Simulation summary

DFT (r2SCAN) run on V3S5 (P-1) finished: Js = 0.41 T, spin polarisation at the Fermi level = 100 %
DFT (r2SCAN) run on LiVO2Cl2 (#4) finished: enthalpy of formation = -2.08 eV/atom
r2SCAN+U+rVV10 run on Rb2VI2Cl4 (#139) finished: DOS effective mass md* of the conduction band = 1.5 m_0, effective conduction band density of states (300 K) = 4.6e+19 cm⁻³, E(next same-spin CB) − E(lowest CB) = 0.06 eV, exchange splitting between the conduction band minima of the two spin channels = 0.90 eV, mh* = 1.5 m_0, m*_DOS,h = 1.9 m_0
r2SCAN+rVV10 run on La4PtBr5 (#2) finished: enthalpy of formation = -1.85 eV/atom
DFT (r2SCAN) run on Pt6CuAl5 (#71) finished: Fermi-level DOS projected onto Pt 5d orbitals (per eV per Pt atom) = 0.22, Fermi-level DOS projected onto Cu 3d orbitals (per eV per Cu atom) = 0.089, Fermi-level DOS projected onto Al 3p orbitals (per eV per Al atom) = 0.23
r2SCAN+rVV10 run on CaSO4·2H2O (C2/c) finished: rate of change of the band gap with pressure = 124 meV/GPa, calculated hydrostatic deformation potential of the gap (dE_g/dlnV) = -6.15 eV, calculated dE_g^dir/d ln V = -6.33 eV, bulk modulus −V(∂P/∂V) = 49.7 GPa; vs measured: bulk modulus 42 GPa (gypsum, equation of state)
r2SCAN+rVV10 run on C26H20Eu2N4O18 (P-1) finished: net spin moment = 0.09 μB/atom
DFT (r2SCAN) run on Mg14GaAl (#38) finished: real part of the relative permittivity at 633 nm = -34, ε2 at 633 nm = 13
DFT (r2SCAN) run on Zr5Ge4 (#193) (remark: metallic, and in good metals electrons carry most of the heat) finished: Pugh's ductility index (B/G) = 1.52, longitudinal sound velocity = 5.81 km/s, shear-wave speed cs = 3.44 km/s, Debye velocity = 3.81 km/s, Debye temp. = 425 K, minimum phonon thermal conductivity = 0.99 W/(m·K)
DFT (r2SCAN) run on MnAu8Ga2 (#12) finished: occupation n_3d per Mn atom = 5.4, band center ε_3d − EF of occupied Mn states = -3.72 eV, occupation n_5d per Au atom = 9.7, band center ε_5d − EF of occupied Au states = -4.94 eV, occupation n_4s per Ga atom = 1.4, band center ε_4s − EF of occupied Ga states = -6.83 eV
hybrid DFT (HSE06) run on Cu2MgRh4S8 (R-3m) finished: calculated E_gap = 0.97 eV
DFT (r2SCAN) run on Pd8Au2P (#71) finished: Fermi-level DOS projected onto Pd 4d orbitals (per eV per Pd atom) = 0.32, Fermi-level DOS projected onto Au 5d orbitals (per eV per Au atom) = 0.17, Fermi-level DOS projected onto P 3p orbitals (per eV per P atom) = 0.35
DFT (r2SCAN) run on IrSi64 (#166) finished: incompressibility = 97 GPa
DFT (r2SCAN) run on AgZn7Al12 (#148) finished: volume-normalized absorption cross section of a small nanosphere in water (400–700 nm) = 3.1 μm²/μm³, volume-normalized absorption cross section of a small nanosphere in water (700–1350 nm) = 0.75 μm²/μm³
r2SCAN+rVV10 run on SrAl2Te4 (#66) finished: mean atomic volume = 33.1 A^3/atom
DFT (r2SCAN) run on Sc2NiP2 (#194) finished: magnitude of the Ni quadrupole coupling constant = 11.9 MHz, frequency of the uppermost Ni NQR line = 5.96 MHz
hybrid DFT (HSE06) run on YGeF7 (#14) finished: calculated E_gap = 8.71 eV
r2SCAN+rVV10 run on TlIn5Se7 (#11) finished: elastic tensor component C44 = 27.1 GPa, elastic tensor component C55 = 16.0 GPa, elastic tensor component C66 = 26.9 GPa, elastic tensor component C15 = 1.6 GPa, elastic tensor component C25 = 2.3 GPa, elastic tensor component C35 = 0.1 GPa
DFT (r2SCAN) run on NaRhUSe3 (Cmcm) finished: density of states at the Fermi energy including spin-orbit interaction = 0.46 per eV per atom
DFT (r2SCAN) run on La3Pt4Si4 (#71) finished: average QTAIM charge of La = 1.64 e, average QTAIM charge of Pt = -1.46 e, average QTAIM charge of Si = 0.24 e
r2SCAN+U+rVV10 run on CsTmMnCl6 (P312) finished: mean atomic volume = 32.8 A^3/atom
DFT (r2SCAN) run on Ca2Cu3AgP4 (#115) finished: occupation n_3d per Cu atom = 9.7, band center ε_3d − EF of occupied Cu states = -3.47 eV, occupation n_4d per Ag atom = 9.8, band center ε_4d − EF of occupied Ag states = -5.30 eV, occupation n_3p per P atom = 4.2, band center ε_3p − EF of occupied P states = -3.67 eV
r2SCAN+rVV10 run on Rb3Ag2HgBr9 (P-3m1) finished: mean atomic volume = 31.2 A^3/atom
r2SCAN+U+rVV10 run on NaV2Br6 (#12) finished: magnitude of the V quadrupole coupling constant = 4.05 MHz, frequency of the uppermost V NQR line = 0.805 MHz
DFT (r2SCAN) run on Sc2CuZn (P4/mmm) finished: mean atomic volume = 17.7 A^3/atom
DFT (r2SCAN) run on IrPd5Al6 (#71) finished: occupation n_5d per Ir atom = 8.3, band center ε_5d − EF of occupied Ir states = -3.50 eV, occupation n_4d per Pd atom = 9.4, band center ε_4d − EF of occupied Pd states = -4.19 eV, occupation n_3p per Al atom = 2.2, band center ε_3p − EF of occupied Al states = -4.57 eV
r2SCAN+U shifted to the HSE06 gap run on BaMoF5 (C2/c) finished: refractive index along the c axis at 589 nm = 1.51, refractive index along the b axis at 589 nm = 1.52, refractive index along a* (λ = 589 nm) = 1.54
DFT (r2SCAN) run on La2PdGe2 (#12) finished: reflectance at a wavelength of 450 nm = 43 %, reflectance at a wavelength of 550 nm = 45 %, reflectance at a wavelength of 633 nm = 47 %, reflectance at a wavelength of 650 nm = 47 %
DFT (r2SCAN) run on Ag4Zn3In (#71) finished: real part of the relative permittivity at 633 nm = -19, ε2 at 633 nm = 24
r2SCAN+rVV10 run on C2H4CdN8O2 (#2) finished: enthalpy of formation = -0.23 eV/atom
DFT (r2SCAN) run on Mg6Ag5Au (#65) finished: elastic tensor component C11 = 136 GPa, elastic tensor component C12 = 21.5 GPa, elastic tensor component C13 = 62.9 GPa, elastic tensor component C22 = 135 GPa, elastic tensor component C23 = 62.1 GPa, elastic tensor component C33 = 99.3 GPa
DFT (r2SCAN) run on BaCaPt10 (#47) finished: Fermi-level DOS projected onto Ba 5d orbitals (per eV per Ba atom) = 0.11, Fermi-level DOS projected onto Ca 3d orbitals (per eV per Ca atom) = 0.075, Fermi-level DOS projected onto Pt 5d orbitals (per eV per Pt atom) = 0.54